Computed values

DFT-LDA gives monoclinic Al2AsGa2N3 [Cm] (+2% (010) biaxial strain) a maximum first-shell bond length around aluminum of 2.142 Å and an out-of-plane strain normal to (010) of -1.579 %.